Computed values

We ran transition-state theory on r2SCAN+rVV10 on the reaction C4H12NOSi* + H* → C4H13NOSi at a full inhibitor layer of bis(dimethylamino)dimethylsilane (bound by SiMe2(NMe2)2 + H* → SiC4H12N* + C2H7N; 2.0 per nm²) on OH- and NH-terminated β-Si3N4(0001) (6.0 OH/nm², 6.0 NH/nm²) (lateral cell area: 1.50 nm²) (remark: this method missed its lab check on layers' densities and losses; the adsorbed product is no minimum; the product isn't quite the equation's; the products lie above the transition state; the slab has a lower form) and found that its log10 of the site-normalised net rate (s⁻¹) at 150 °C, parallel reactions not considered is -32.1, its log10 of the site-normalised net rate (s⁻¹) at 250 °C, parallel reactions not considered is -22.1, its log10 of the site-normalised net rate (s⁻¹) at 350 °C, parallel reactions not considered is -15.3 and its log10 of the site-normalised net rate (s⁻¹) at 450 °C, parallel reactions not considered is -10.5.